Crystal  Symmetry  Theory  Remark  Result
SnVF4  Cmmm  r2SCAN+U  -  average on-site plus induced spin moment μs per V 3 μB
CaCoTeO6  Cc  r2SCAN+U  -  average on-site plus induced spin moment μs per Co 1 μB
tetragonal ZnCoON  P4/nmm, no. 129  DFT (r2SCAN)  -  average on-site plus induced spin moment μs per Co 4 μB
tetragonal Ni2Rh3Ir  P4/mmm, no. 123  DFT (r2SCAN)  -  average on-site plus induced spin moment μs per Ni 0.92 μB
monoclinic NiIr2Zn  C2/m, no. 12  DFT (r2SCAN)  -  average on-site plus induced spin moment μs per Ni 0.72 μB; average on-site plus induced spin moment μs per Ir 0.27 μB
monoclinic Ca2InIrO6  P21/c, no. 14  DFT (r2SCAN)  -  average on-site plus induced spin moment μs per Ir 2 μB
rhombohedral Sc4CoNi2Au  R-3m, no. 166  DFT (r2SCAN)  With all its spins parallel, the crystal lies 98 meV per spin above this order in r2SCAN, which is far more than in the model. So its spins don't follow the model, and none of these values can be relied on  average on-site plus induced spin moment μs per Co 0.89 μB
Y2Mn2C3  C2/m  DFT (r2SCAN)  -  average on-site plus induced spin moment μs per Mn 1.48 μB